Calculated properties

| crystal | symmetry | case | functional | remark | result |
|---|---|---|---|---|---|
| WC-type tantalum nitride | - | diffusion of the Mo_Ta-v_Ta complex, path: the lowest for long-range travel within one plane | DFT-r2SCAN | a rival form or path lies close; not checked against measurements | migration volume (positive if pressure raises the barrier) 5.0 Å3; biaxial strain sensitivity of the activation energy for migration, (001) plane, tension positive -184 meV/%; smallest signed change in migration barrier per unit tensile strain over all orientations, uniaxial stress along [100] -108 meV/%; upper limit over orientations of the slope of hopping barrier versus tensile strain, uniaxial loading along [100] 20 meV/% |
| cubic Y2O3 | Ia-3 | Zr on Y's site next to a vacancy of O, charge -1, on the Y site with 6 O at 2.25 to 2.33 Å, atom: O with 3 Y at 2.25 to 2.28 Å and 1 Zr at 2.39 Å, 2.4 Å from the defect | PBEsol ΔSCF on r²SCAN geometries | such values missed their lab check; the ground state's spin is unsure | O 1s BE shift vs. pristine crystal -0.31 eV |
| reaction Ru(chd)(CO)3* → Ru(chd)(CO)2* + CO* on Ru(10-15) precovered with 5.9 NH per nm² | - | 1.69 nm² cell, chd: 1,3-cyclohexadiene | r²SCAN+rVV10//rev-vdW-DF2 | the same calculation in rev-vdW-DF2 missed its lab check on clean surfaces' barriers; the layer rearranges into a higher form than its reference, and a lower one may exist; the search may have missed a lower arrangement of the layer | transition-state energy relative to the gas-phase reactant -3.02 eV |
| a-InGaZnO (In:Ga:Zn = 1:4:1) | - | Zn atom (with a share of the trapped electrons; neighbours O at 1.92, 1.99 and 2.04 Å; nearest metal Zn at 2.51 Å; 1.68 Å from the defect) at an O vacancy (charge 0; the missing O was bonded to 1 In, 1 Ga and 2 Zn; nearest metals Zn at 1.7 Å, In at 1.7 Å, Zn at 1.8 Å, Ga at 2.4 Å and Ga at 3.6 Å) | HSE06 on r²SCAN geometries | such values missed their lab check; a learned potential made the glass | ⁶⁷Zn quadrupolar coupling constant C_Q 15.1 MHz; quadrupolar asymmetry 0.75 |
| β-Ga2O3 | C2/m | Ca on Ga's site next to a vacancy of O, charge +3, spin 1, on the Ga site with 4 O at a mean 1.84 Å and the O site with 3 Ga at a mean 1.91 Å, about C1 symmetry | PBEsol on HSE06 geometries | - | spin population summed over all Ca atoms -0.01 electrons; spin population summed over all Ga atoms -0.04 electrons; spin population summed over all O atoms 2.04 electrons |
| O dangling bond (back-bonded to two Hf atoms) with added H near the amorphous HfO2/monolayer WS2 interface | - | d_int = 1.4 Å (in a-HfO2, from interface #2) | HSE06+D3(BJ) | one site in one model; a lower structure may be missing; not checked against measurements | binding energy of H relative to a free H atom (positive if bound), charge state 0 before and after binding 5.40 eV; Eb relative to an isolated H atom (positive if bound), EF at the valence-band maximum of monolayer WS2 5.32 eV; binding energy (positive if bound) relative to a free H atom, Fermi level at mid-gap of monolayer WS2 4.28 eV; energy to remove the bound H as a free atom, with EF at the CBM of monolayer WS2 3.25 eV |
| Si (silicon) | - | substitutional In complexed with substitutional Pt, lowest formation energy configuration for each q | DFT-r2SCAN | - | V_rel (q = +1, EF = VBM) 10.3 Å3; trace of the relaxation volume tensor for q = +1, EF at the CBM 7.5 Å3; slope of defect formation energy vs. (001) biaxial tensile strain, charge state +1, Fermi level at VBM -79 meV/%; dE_f/dε for uniaxial stress ∥ [110] (ε > 0 in tension, q = +1, EF = E_VBM, min. over orientations) -45 meV/%; max. dE_f/dε over orientations (uniaxial stress ∥ [110], tensile ε > 0, q = +1, EF = E_VBM) -29 meV/% |
| ligand exchange reaction [TiO(H2O)5]²⁺ + C6H6O → [Ti(C6H5O)(OH)(H2O)4]²⁺ + H2O in water | - | ligand, in any protonation state: phenolate | DLPNO-CCSD(T)/CBS//B3LYP-D4 plus ωB97M-V/SMD solvation with no outer waters | not checked against measurements, and ωB97M-V/SMD's mean absolute error on binding constants is 9.3 log units | common logarithm of the reaction equilibrium constant at 25 °C -8.4 |
| a-InZnO (In:Zn = 1:2) | - | Zn atom (bonded to 4 O; 3.36 Å from the defect) at interstitial H (charge -1; as a hydroxyl; nearest metals Zn at 2.7 Å, In at 2.7 Å, Zn at 2.8 Å, Zn at 3.1 Å and Zn at 3.1 Å) | HSE06 on r²SCAN geometries | such values missed their lab check; a learned potential made the glass; it may ionize in a larger cell; metals trap two of the electrons, and in HSE06 such forms are almost never as stable as charge +1; includes a lasting rearrangement of the glass | ⁶⁷Zn quadrupolar coupling constant C_Q 17.6 MHz |
| thermal Co(tmeda)Cl2/(CH3)3CNH2 ALD process for Co on Co(0001) | - | doses: 10 Pa for 2 s then 100 Pa for 10 s, with 5 s purges, tmeda: tetramethylethylenediamine | a mean-field microkinetic model on optB88-vdW//rev-vdW-DF2 (worse than guessing on published processes) | this model missed its lab check; the model has no sink for the precursor's carbon, so any that stays limits growth; saturation is unsure, as dense layers rebuild the surface; no growth of Co, with solid C favoured; that may be false, as this functional puts deposition too far uphill | net growth per cycle of cobalt at a deposition temperature of 100 °C 0.00 atoms/nm²; net growth per cycle of cobalt at a deposition temperature of 200 °C 0.00 atoms/nm² |
| complex of substitutional Sb_B and a neighboring H adatom in an isolated h-BN monolayer | - | - | rev-vdW-DF2 | depends on the cell's size; a lower bound, as the guest's own compounds aren't counted; not checked against measurements | formation energy when neutral (B-rich, with Sb from solid Sb and H from H2 gas) 5.01 eV; formation energy when neutral (N-rich, with Sb from solid Sb and H from H2 gas) 2.46 eV |
| the reaction Ru(acac)3* → Ru(CH3C(O)CHC(CH2)O)(acac)2* + H* on Al/Ru-terminated RuAl(110) | - | acac: acetylacetonate | r²SCAN+rVV10//rev-vdW-DF2 | this method puts whole depositions too far uphill; the slab's lower magnetic state isn't used | reaction energy relative to isolated adsorbed species, without coadsorbate interactions -0.66 eV |
| MgAl2O4 spinel | Fd-3m | Zn on Al's site | DD-RSH-CAM | a lower state may be missing; the host's gap may be too wide; this method missed its lab check | (-1/+1) transition level above the valence band 2.31 eV; (-1/+1) transition level below the conduction band 6.92 eV |
| the reaction HCl* → Cl* + H* on Ir(111) precovered with 7.8 Cl per nm² | - | 1.03 nm² cell | optB88-vdW//rev-vdW-DF2 | not checked against measurements; the search may have missed a lower arrangement of the layer | reaction energy relative to isolated adsorbed species, without coadsorbate interactions -0.03 eV |
| a-InGaO (In:Ga = 1:2) | - | O atom (bonded to 2 In and 2 Ga; 3.44 Å from the defect) at interstitial H (charge -1; as a hydroxyl; nearest metals Ga at 2.4 Å, In at 2.7 Å, Ga at 2.8 Å, Ga at 3.1 Å and Ga at 3.2 Å) | DFT-r2SCAN | such values missed their lab check; a learned potential made the glass; metals trap two of the electrons, and in HSE06 such forms are almost never as stable as charge +1; includes a lasting rearrangement of the glass | C_Q(¹⁷O) -1.87 MHz; quadrupolar asymmetry 0.49 |
| amorphous In-Ga oxide (In:Ga = 3:1) | - | O atom (bonded to 3 In; 3.68 Å from the defect) at an O vacancy (charge +2; the missing O was bonded to 4 In; nearest metals In at 2.2 Å, In at 2.4 Å, In at 2.7 Å, In at 2.7 Å and In at 3.3 Å) | DFT-r2SCAN | not checked against measurements; a learned potential made the glass; includes a lasting rearrangement of the glass; without the cell's charged background, about 0.2 eV higher per unit of positive charge; with the core hole its sign may differ | O 1s binding energy shift without final-state effects, relative to the O average in the defect-free film -0.05 eV; initial-state O 1s core-level binding energy shift relative to the same atom in the defect-free structure -0.07 eV |